formula; symmetry; case; method; remark; static εr; measured
tetragonal ordered MgS0.5Se0.5; P-4m2; uniaxial strain ε = +0.8% along [001]; DFT (PBEsol); -; 7; -
trigonal AlBN2; P3m1; at a pressure of 16 GPa; AM05; -; 9; -
tetragonal Ge2CO2; I-4m2; -2.4% equibiaxial strain in (001), other strain components zero; PBE+D3(BJ); -; 9; -
rhombohedral ScInO3; R3c; using the InAlO3 cell parameters; DFT (PBE); -; 12; -
orthorhombic ordered Sn0.5Ge0.25Si0.25O2; Cmmm; -; DFT (PBEsol); -; 13; -
trigonal ZnSiN2; P3m1; -; PBE+D3(BJ); doubtful; 11; -
trigonal SbI3; -; at a pressure of 8 GPa; PBE+D3(BJ); -; 21; SbI3 (R-3) at ambient pressure: static permittivity = 9.1 (at 3.75e8 Hz)
trigonal ordered Ga0.5Al0.5N; P3m1; (11-20) biaxial strain, ε = +0.75%; DFT (PBE); -; 10; -
rhombohedral SnCdF6; R-3; (0001) biaxial strain, ε = +3%; DFT (PBE); -; 6; -
tetragonal ordered AlAs0.25Sb0.75; I-42m; (001) biaxial strain, ε = +2.4%; DFT (PBEsol); doubtful; 14; -
4H-SiC; -; (0001) biaxial strain, ε = -1.2%; DFT (PBEsol); -; 11; unstrained SiC (4H, P63mc): static permittivity = 9.7 (300 K)
CdZn2Te3; P3m1; +2% uniaxial strain along [1-100]; DFT (r2SCAN); doubtful; 11; -